Computed values

We ran r2SCAN on La2YIr9 (space group R-3m) and found that its permittivity at 633 nm (ε1) is -6.0 and its permittivity at 633 nm (ε2) is 29. When Sc5Sn3As (space group P63/mcm) is calculated with r2SCAN, the calculated band gap with spin-orbit coupling is 0.00 eV. When Na3PdO4 (space group P2/c) is calculated with r2SCAN, the mean Bader charge (Na) is 0.86 e, the mean Bader charge (Pd) is 1.54 e and the mean Bader charge (O) is -1.03 e. When CaRh2GaSn (space group P4/nmm) is calculated with r2SCAN, the electrons per atom (filled shells, Rh 4d) is 8.6, the band centre from the Fermi level (filled shells, Rh 4d) is -2.55 eV, the electrons per atom (filled shells, Ga 4s) is 1.2, the band centre from the Fermi level (filled shells, Ga 4s) is -6.86 eV, the electrons per atom (filled shells, Ga 4p) is 2.1 and the band centre from the Fermi level (filled shells, Ga 4p) is -3.36 eV.